## hydroxylated monoclinic HfO2(-111) surface with 2.3 terminal and 2.3 bridging OH groups per nm², reaction O-[C3H9Si]* + HfCl4 → O-HfCl3* + [C3H9Si]Cl at a full inhibitor layer of (dimethylamino)trimethylsilane (bound by SiMe3(NMe2) + H* → SiC3H9* + C2H7N; 3.1 per nm²), 1.31 nm² slab cell, gas phase at 10 Pa
transition-state theory on ωB97M-V//r²SCAN+rVV10 results
remark: not checked against measurements; a higher saddle may lie on the way; with estimated vibrations
Arrhenius activation energy of the reaction from the adsorbed state (250 °C): 2.29 eV
log10 of the rate constant of the reaction from the adsorbed state in s⁻¹ (250 °C): -10.9
log10 of the reaction probability per collision (250 °C): -24.6